First-principles data

Crystal, Symmetry, Functional, Result
Mg4CdZnS6, "P2/m, monoclinic", r²SCAN, hole eff. mass (directional harmonic avg.) 0.797 mₑ
Si4C3Ge, "I-42m, tetragonal", vdW-DF3-opt2, cell volume per atom 12.6 Å³ per atom